DFT results

Within r²SCAN, C11b NbSi₂ (elements: metals) is found to have an E_form of the lowest-energy stoichiometric antisite pair of 2.98 eV. Bi₆MoO₁₂ [R-3] (elements: metals) was studied in r²SCAN, where its E_form of the lowest-energy stoichiometric antisite pair equals 0.69 eV. Within r²SCAN, ThFeAl₄ [Pmma] is found to have an E_form of the lowest-energy stoichiometric antisite pair of 2.08 eV. Within r²SCAN, LaFe2Ge2 [I4/mmm] is found to have an E_form of the lowest-energy stoichiometric antisite pair of 1.71 eV. ZnMoO4 [P2/c] was studied in r²SCAN, where its E_form of the lowest-energy stoichiometric antisite pair equals 3.27 eV. Within r²SCAN, LaNiGeH [P4/nmm] is found to have an E_form of the lowest-energy stoichiometric antisite pair of 2.14 eV. Within r²SCAN, Nb₂Si [I4/mcm] is found to have an E_form of the lowest-energy stoichiometric antisite pair of 4.27 eV. SrCd₂As₂ [P-3m1] was studied in r²SCAN, where its E_form of the lowest-energy stoichiometric antisite pair equals 2.49 eV. Within r²SCAN, Ag2MgSiS4 [Pc] (elements: metals) is found to have an E_form of the lowest-energy stoichiometric antisite pair of 0.33 eV. Within r²SCAN, KZn₄P₃ [R-3m] is found to have an E_form of the lowest-energy stoichiometric antisite pair of 1.78 eV. Within r2SCAN+rVV10, Ag₂TeBr₆ [P2₁/c] (elements: metals) is found to have an E_form of the lowest-energy stoichiometric antisite pair of 1.25 eV. InAsTe3 [R3m] (elements: metals) was studied in r2SCAN+rVV10, where its E_form of the lowest-energy stoichiometric antisite pair equals -0.40 eV. Within r²SCAN, LuFe₂ [P6₃/mmc] is found to have an E_form of the lowest-energy stoichiometric antisite pair of 1.89 eV. LaFeGe3 [I4mm] was studied in r²SCAN, where its E_form of the lowest-energy stoichiometric antisite pair equals 1.40 eV. Mn4FeGe3 [P-6c2] (elements: metals) was studied in r²SCAN, where its E_form of the lowest-energy stoichiometric antisite pair equals -0.13 eV. Sc4Mg3Cu [P4/mmm] (elements: metals) was studied in GGA-PBEsol, where its E_form of the lowest-energy stoichiometric antisite pair equals 0.37 eV. Within r²SCAN, Ti₃Co₄Ga [R-3m] is found to have an E_form of the lowest-energy stoichiometric antisite pair of 0.37 eV. Ni₃Al₁₅Ge₄ [Im-3m] was studied in r²SCAN, where its E_form of the lowest-energy stoichiometric antisite pair equals 0.58 eV. Ba₃InAs₃ [Pnma] was studied in r2SCAN+rVV10, where its E_form of the lowest-energy stoichiometric antisite pair equals 2.55 eV. 211 MAX phase Ti₂AlC was studied in r²SCAN, where its E_form of the lowest-energy stoichiometric antisite pair equals 3.07 eV. Within r²SCAN, Rh₂In [Pnma] is found to have an E_form of the lowest-energy stoichiometric antisite pair of 0.36 eV. Within r2SCAN+rVV10, alpha-BaCu₂S₂ is found to have an E_form of the lowest-energy stoichiometric antisite pair of 3.58 eV. Within r²SCAN, Mo₅Ge₃ [I4/mcm] is found to have an E_form of the lowest-energy stoichiometric antisite pair of 2.14 eV. Within r2SCAN+rVV10, CuPtTe₄ [P2/m] is found to have an E_form of the lowest-energy stoichiometric antisite pair of -0.02 eV.